When the reaction O-H* + Cu(hfac)2 → O-Cu(hfac)* + Hhfac (first ligand exchange) on OH-terminated α-cristobalite SiO2(101), 4.9 single SiOH/nm² (surface supercell of 1.63 nm²) is calculated with RPBE//r2SCAN+rVV10 (remark: not checked against measurements), the adsorption energy before reaction, E(adsorbed) − E(separated) is 0.54 eV, the energy change on going from the separated reactants to the separated products is 0.92 eV, the reaction energy to the adsorbed product state, referenced to the separated reactants, before desorption is 1.39 eV and the desorption energy E_des (gaseous product) is -0.47 eV.
We ran PBE0-D3(BJ)//ωB97X-D3(BJ) on gaseous MnCp(CO)(N2)⁻ (doublet, anion of: carbonyl(cyclopentadienyl)(dinitrogen)manganese) (remark: the quartet is spin-contaminated, so the true gap may differ much) and found that its E_elec(S = 3/2) − E_elec(S = 1/2) is 0.38 eV.
We ran DD-r2SCAN on arsenic replacing oxygen (AsO) in monoclinic ZrO2 (3-coordinate O site, mean O–Zr bond length 2.09 Å, spin-only moments 0 μB (charge +3) and 1 μB (charge +2), charge +3 in a higher-lying local minimum) (remark: it has rearranged away from the named sites; one charge is never the lowest (negative U); such values missed their lab check) and found that its photoluminescence linewidth at 0 K for recombination of a conduction-band electron with the defect in charge state +3 is 0.44 eV.
When the etch step (*N)2(*NH)SiCl + HCl(g) → (*N)(*NH)SiCl2 + *NH (HCl breaking the Si-N back bond (to *N)) on β-Si3N4(0001) surface with 6.0 NH2 groups and 6.0 NH groups per nm² (in-plane cell area of 1.50 nm²) is calculated with RPBE//r2SCAN+rVV10 (remark: not checked against measurements; a proton is already shared or passed in the adsorbed state), the E_ads = E(surface + reactant) − E(surface) − E(reactant) is -0.61 eV.